Simulation summary

HgCd3Sb3As2P3 (P21), (10-1) surface / r2SCAN meta-GGA / surface energy per unit area 0.42 J/m²
CrHfSbO$_6$ (P$\bar{3}$1c, no. 163), (10$\bar{1}$3) face / r2SCAN+U / surface energy per unit area 1.59 J/m²